Simulation summary

IrPt (space group P4/nmm), Rh substituting for Ir, 1 in 16 / r²SCAN / energy of substitution: -0.2 eV
Cs2SnCl2At2 (space group I4/mmm), bismuth atom occupying a tin lattice site, 1 out of 5 / PET-MAD-S 1.6 (machine-learned potential) / energy of substitution: 0.7 eV
BaCaMgAu2 (space group I-4m2), cadmium atom occupying a magnesium lattice site, 1 out of 5 / HSE / energy of substitution: -0.1 eV
cadmium diphosphide (CdP2) (space group Pna21), boron atom occupying a phosphorus lattice site (site 2 of 2), 1 out of 16 / TM (remark: doubtful: it includes the strain energy of another functional's geometry) / energy of substitution: 1.8 eV
CaAg6Ga4 (space group P-6m2), platinum atom occupying a silver lattice site (10-fold site), 1 out of 18 / GGA-PBEsol / energy of substitution: -1.1 eV
SrPdBi2O6 (space group R3), copper atom occupying a palladium lattice site, 1 out of 4 / GGA-PBEsol / energy of substitution: 0.9 eV
LaY4In5 (space group P4/mmm), hafnium atom occupying an yttrium lattice site (site 1 of 2), 1 out of 16 / HSE (remark: doubtful: it includes the strain energy of another functional's geometry) / energy of substitution: 1.4 eV
Y2Pd4GaSn3 (space group C222), Pt substituting for Pd (site 2 of 3), 1 in 12 / r²SCAN / energy of substitution: -0.2 eV